PtSi₂C₂Sn (P3m1, trigonal); PW91+SOC (remark: doubtful: it includes the strain energy of another functional's geometry); formation energy per atom -0.03 eV per atom
ZrPd₄Te₅Se₅ (P3m1, trigonal); r²SCAN+rVV10; formation energy per atom -0.46 eV per atom